DFT results

LaY$_2$AlO$_6$ (Pmn2$_1$), Lu$_{\mathrm{La}}$ center, 1 of 4 replaced; RS-DDH; calculated largest eigenvalue gap in the neighborhood of the Fermi level 5.739 eV; calculated energy of the lowest unoccupied state relative to the highest occupied state 5.739 eV
K2Pd3Se4 (Fmmm); r²SCAN; volume 25.9 A^3/atom
Ta$_2$MnRu$_3$ (P4/mmm); MACE-MPA-0 (machine-learned potential); volume 15.3 A^3/atom
Hg$_3$ZnSe$_2$Te$_2$ (Pm); HSE06; calculated energy of the lowest unoccupied state relative to the highest occupied state 0.015 eV
TaIrO$_4$ (C2/m), (100) face, t$_{film}$ = 17.8 Å; LDA; ionisation energy 6.51 eV
Mg$_5$ZnGa$_4$ (P4/mmm), (110) face, t$_{film}$ = 9.3 Å; PBEsol (remark: doubtful: the cells may differ in a second way, such as a distortion that only some of them made, so their differences needn't come from the stated change); surface energy per unit area 0.71 J/m2
RuCo$_2$CuAl$_4$ (I4/mmm), (100) face, t$_{film}$ = 7.9 Å; HSE03; near-Fermi-level density of states (DOS, window half-width ≈ 0.2 eV) 0.306 states/eV per atom; spin polarisation near the Fermi level -11.55 %; maximum site-projected spin moment 1.642 μ_B
sodium tin bromide, ultrathin sheet; LDA; ionisation energy 6.59 eV
Li$_2$HfF$_6$ (P-31m), H$_{\mathrm{i}}^{0}$ center, 27-site supercell; TM (remark: doubtful: the cell's symmetry or starting geometry may have kept it from a lower structure); maximum site-projected spin moment 0.290 μ_B
SiC$_2$N$_4$ (Pn-3m); r²SCAN (remark: doubtful: two programs disagree under PBEsol); E$_f$ -0.28 eV atom⁻¹
SrI$_2$ (R-3m), Br$_{\mathrm{I}}$ center (site 2 of 2), 1 of 16 replaced; HSE06+D3 (remark: doubtful: two programs disagree under rVV10); c-axis lattice parameter 42.42 Å
MnFe$_4$Ni$_5$ (P4/m), (110) face, t$_{film}$ = 15.6 Å; PBEsol; average distance from each atom to its closest neighbor 2.428 Å; slab thickness d between the centres of the outermost atoms 14.71 Å; minimum distance between any two atoms 2.347 Å
BaPdS$_2$, (110) slab, ≈11 Å thick, Ba → Ca substitution at the outermost Ba sites; HSE06; calculated band-gap energy 1.58 eV
Cu$_2$Bi$_2$O$_2$SSe (P4mm), free-standing 2D crystal, N = 2 layers; r2SCAN+D3(BJ) (remark: doubtful); work function Φ 6.25 eV
CoPdSb$_2$ (P-3m1); LDA; near-Fermi-level density of states (DOS, window half-width ≈ 0.4 eV) 0.627 states/eV per atom
Sr$_2$HfS$_4$ (Pbam), Te$_{\mathrm{S}}$ center (next to 2 Hf), 1 of 16 replaced; SevenNet-0 (machine-learned potential); energy of substitution 1.02 eV
CaPd$_2$Sn (P6$_3$/mmc), (10-10) face, t$_{film}$ = 11.8 Å; r²SCAN; surface energy per unit area 1.20 J/m2
CoPdGe$_2$Si$_2$ (R3m), (11-20) face, t$_{film}$ = 7.9 Å; r2SCAN+rVV10; calculated band-gap energy 0.00 eV
Mo$_3$N$_2$ (R-3m); r²SCAN; volume 11.2 A^3/atom
V$_3$Ru$_2$ (P4/mmm), (110) face, t$_{film}$ = 8.4 Å; vdW-DF3-opt1; work function Φ 4.86 eV
Ti4Co7Ge6 (Im-3m), Sn substituting for Ge, 1 in 12; LDA; near-Fermi-level density of states (DOS, window half-width ≈ 0.4 eV) 0.798 states/eV per atom
Ta2NbW2Mo (I4mm); PBEsol; volume 16.4 A^3/atom
MgTe (R-3m), neutral F interstitial, 28-atom cell; DSH (remark: doubtful: the k-mesh, or the interpolation on it, may be too coarse); calculated largest eigenvalue gap in the neighborhood of the Fermi level 2.584 eV; vs measured: undoped MgTe (phase not stated): band gap = 3.49 eV
Cu$_2$HgGeSe$_2$Te$_2$ (C2), Tl$_{\mathrm{Hg}}$ center, 1 of 4 replaced; PBEsol; near-Fermi-level density of states (DOS, window half-width ≈ 0.4 eV) 0.150 states/eV per atom
WAlO$_4$ (C2/m), Mo$_{\mathrm{Al}}$ center, 1 of 8 replaced; r2SCANh; total spin magnetic moment of the cell 3 μ_B; maximum site-projected spin moment 1.786 μ_B
Sr$_4$MgZnSb$_4$ (Cm); PBEsol; mass per unit volume 4.789 g/cc; average distance from each atom to its closest neighbor 2.991 Å; length of lattice vector a 17.51 Å; cell parameter along the b axis 4.693 Å; c-axis lattice parameter 7.827 Å; lattice angle β of the conventional cell 91.23 degrees
BaMg$_2$AgIn (I4mm); PBEsol; near-Fermi-level density of states (DOS, window half-width ≈ 0.4 eV) 0.711 states/eV per atom
Hf$_5$Cu$_3$ (P4/mmm), Cu$_{\mathrm{Hf}}^{0}$ center (8-fold site), supercell of 32 atoms, under hafnium-rich conditions; PBEsol; defect formation energy 1.00 eV
TiIrCoSi (F-43m), (110) face, t$_{film}$ = 10.4 Å; HSE06 (remark: not the ground state; doubtful: this k-mesh is coarse for a metal); work function Φ 4.59 eV
K$_4$AgCl$_5$ (I4), (110) face, t$_{film}$ = 13.5 Å; PBEsol; ionisation energy 4.73 eV
FeCo$_5$ (P4/mmm), (110) face, t$_{film}$ = 6.9 Å; MEAM (force field); surface energy per unit area 2.20 J/m2
CaI2 (R-3m), neutral Ca interstitial, 36-atom cell; r2SCAN+D3(BJ); largest atomic shift in the host crystal 0.083 Å